Calculated properties

At the r2SCAN+rVV10 level, 16-formula-unit rock-salt MgO supercell with 2 Sc_Mg and 2 Li_Mg (most stable of the configurations tested, unstressed C2/m structure) (remark: not checked against measurements) shows a mean bond distance around Mg of 2.097 Å, a shortest Mg bond length of 2.051 Å, an effective number of neighbours coordinating magnesium of 6, a largest deviation of Mg from its ideal lattice site of 0.06 Å, a mean bond distance around Sc of 2.098 Å and a shortest Sc bond length of 2.031 Å.